DFT results

formula & space group & case & theory & remark & ΔE_sub [eV] \\
\hline
YIrSi₃ & I4mm & substitutional As impurity at the Si site (5-fold site), 1 in 15 & rMS-RPBEl & doubtful: it includes the strain energy of another functional's geometry & 0.11 \\
NbWMoS₆ & P3m1 & substitutional As impurity at the S site (site 1 of 6), 1 in 24 & r²SCAN+SOC & doubtful: it includes the strain energy of another functional's geometry & 2.28 \\
La3Sc2Ge3 & P63/mcm & Lu substituting for Sc, 1 in 8 & r²SCAN+SOC & doubtful: it includes the strain energy of another functional's geometry & -0.05 \\
Ti₃Ir₂Ge₃ & P6̄2m & substitutional Al impurity at the Ge site, 1 in 9 & DFT (r2SCAN) & - & -0.03 \\
L12 trinickel aluminide & - & substitutional Pb impurity at the Ni site, 1 in 24 & MACE-MPA-0 (machine-learned potential) & - & 2.12 \\
W2STe3 & Pmn21 & P substituting for S, 1 in 4 & DFT (LDA) & doubtful: it includes the strain energy of another functional's geometry & 1.56 \\
HfPd₆Ag & P4/mmm & substitutional Pt impurity at the Pd site (next to 4 Ag and 8 Pd), 1 in 24 & OFR2 & - & -0.03 \\
CdGa4O7 & C2/c & Si substituting for Ga (site 2 of 2), 1 in 8 & DFT (PBEsol) & - & -1.63 \\
SnGe₄SSe₄ & R3m & substitutional Al impurity at the Sn site, 1 in 4 & DFT (LDA) & doubtful: it includes the strain energy of another functional's geometry & 0.31 \\
Cu2GeS3 & Imm2 & Zn substituting for Cu, 1 in 10 & DFT (r2SCAN) & - & -0.39 \\
TiCu₂ & P6/mmm & substitutional Zr impurity at the Ti site, 1 in 9 & PET-OMAD-S (machine-learned potential) & - & 0.00 \\
MoSi2-type Ti₂Pd & I4/mmm & substitutional Re impurity at the Ti site, 1 in 18 & DFT (PBEsol) & - & 1.05 \\
AlGeP & P3m1 & In substituting for Ge (next to 1 Al and 3 Ge), 1 in 8 & hybrid DFT (HSE06) & doubtful: it includes the strain energy of another functional's geometry & 1.36 \\
rutile-type ruthenium dioxide & - & substitutional Ag impurity at the Ru site, 1 in 8 & WC & doubtful: it includes the strain energy of another functional's geometry & 2.89 \\
Ca₅Ge₃ & I4/mcm & substitutional As impurity at the Ge site (9-fold site), 1 in 12 & hybrid DFT (HSE06) & doubtful: it includes the strain energy of another functional's geometry & -1.35 \\
Zr₂Ir₆B & P4/mmm & substitutional W impurity at the Zr site, 1 in 8 & r²SCAN-L & doubtful: it includes the strain energy of another functional's geometry & 2.98 \\
Ba₂LaCu₅S₆ & C2/m & substitutional Cl impurity at the S site (3-fold site), 1 in 12 & DFT (PBEsol) & doubtful: it relaxed to a cell whose proportions differ from the given one's by over 8% & 0.54 \\
Ca₂IrNiO₆ & C2/m & substitutional Ru impurity at the Ir site, 1 in 4 & r²SCAN+rVV10 & doubtful: it includes the strain energy of another functional's geometry & -0.74 \\
SrMgHfPt₂ & I4̄m2 & substitutional Co impurity at the Pt site, 1 in 10 & PET-OMat-S (machine-learned potential) & - & 2.28 \\
Ru3Al2B2 & Cmmm & Si substituting for Al, 1 in 10 & MACE-MPA-0 (machine-learned potential) & - & 0.33 \\
Y₃Zn & P4/mmm & substitutional Cd impurity at the Zn site, 1 in 8 & r²SCAN+SOC & doubtful: it includes the strain energy of another functional's geometry & 0.12 \\
Mg₂Pd₃Sn₃ & P6₃/mcm & substitutional Cd impurity at the Mg site, 1 in 8 & DFT (PBEsol) & - & 0.52 \\
TaWReS6 & - & As substituting for S (next to 1 Re and 2 W) in a sheet, 1 in 30 & DFT (r2SCAN) & - & 1.94 \\
BaLa₂S₄ & I4̄2d & substitutional Cl impurity at the S site, 1 in 16 & hybrid DFT (HSE06) & doubtful: it includes the strain energy of another functional's geometry & 0.82 \\